Calculated properties

r²SCAN+D4 gives the monoclinic B<sub>2</sub>O<sub>6</sub>Te(011) surface (P2<sub>1</sub>/c) an E<sub>vac</sub> − E<sub>VBM</sub> of 8.3 eV.
r2SCAN gives the trigonal Mg<sub>3</sub>Si<sub>2</sub>Te<sub>6</sub>(0001) surface (P-31c) (remark: may be polar) a surface energy of 0.6 J/m^2.
r²SCAN+U+rVV10 predicts that the orthorhombic CuH<sub>3</sub>MgO<sub>3</sub>(011) surface (P2<sub>1</sub>2<sub>1</sub>2<sub>1</sub>) has a surface energy of 0.6 J/m^2.
r2SCAN predicts that hexagonal AlN<sub>5</sub>Nb<sub>4</sub> (P6<sub>3</sub>/mmc) has a formation energy of -1.4 eV per atom.
r²SCAN+rVV10 gives hexagonal BaSi<sub>2</sub> (P6/mmm) a theoretical density of 4.31 g/cc, a formation energy ΔE<sub>cp</sub> relative to the most competing phases of 41 meV atom⁻¹, a cohesive energy (E<sub>coh</sub>) of 4.38 eV per atom and a D(E<sub>F</sub>) of 0.60 per eV per atom. Measurements on BaSi2 (orthorhombic BaSi2 type, Pnma) find a density of 3.54 g/cm³.
r2SCAN gives the tetragonal Cu<sub>2</sub>MgY<sub>2</sub>(201) surface (P4/mbm) a workfunction of 3.4 eV.
r²SCAN+rVV10 predicts that Hf16Ta2CdGa4C12Bi4 (P-3m1) has a theoretical density of 11.99 g/cc, a formation energy ΔE<sub>cp</sub> relative to the most competing phases of 25 meV atom⁻¹, a cohesive energy (E<sub>coh</sub>) of 6.98 eV per atom and a D(E<sub>F</sub>) of 0.22 per eV per atom.
r²SCAN+rVV10 gives the cubic LiPbPt(210) surface (F-43m) a surface energy of 1.0 J/m^2.